First-principles data

Ge3Si2 (R-3m) by r2SCAN+SOC => calculated E_g^dir 1.004 eV
hexagonal Ag5Ca (No. 191) by DFT (r2SCAN) => density of states N(E) averaged over approximately E_F ± 0.2 eV 0.373 states/eV per atom, orientationally averaged unscreened plasma frequency 6.932 eV, ħω_p,ab 5.932 eV, free-carrier plasma energy in the c direction 8.589 eV, ρ_0λ averaged over transport directions 11.13 10⁻¹⁶ Ω m², ρλ perpendicular to the c-axis 14.09 10⁻¹⁶ Ω m²
orthorhombic CrMo3 (No. 71), +2% biaxial strain in the (001) plane, other dimensions held by SevenNet-0 (machine-learned potential) (remark: doubtful: it relaxed to a cell whose proportions differ from the given one's by over 8%) => lowest q = 0 optical phonon frequency ν_opt (minus sign if imaginary) 97.76 1/cm
cubic ZnCuYCa (No. 216) by DFT-PBEsol => density of states N(E) averaged over approximately E_F ± 0.2 eV 0.622 states/eV per atom, mean carrier speed at the Fermi energy 4.670 10⁵ m/s, Voigt–Reuss–Hill shear modulus 30.32 GPa, Hill Young's modulus E_H 77.24 GPa, c11 88.11 GPa, c12 41.35 GPa
YScN2 (C2/m) by DFT-PBEsol (remark: doubtful: the gap is so narrow that the bands may be crossed or inverted) => calculated E_g^dir 0.546 eV
rhombohedral MgCaS2O8 (No. 148) by G0W0+BSE => exciton binding energy (lowest direct state) 1.397 eV, excitation energy of the lowest-lying bright excitonic state 8.406 eV, n at 589 nm including e–h interaction 1.669
orthorhombic Ga4HgZnAg2Sm2 (No. 21) by DFT (r2SCAN) => magnetization M 1.17 μB per atom
hexagonal Ir5Ni (No. 187), on the lattice of NiCu5 by PBEsol+SOC => calculated bandgap 0.00 eV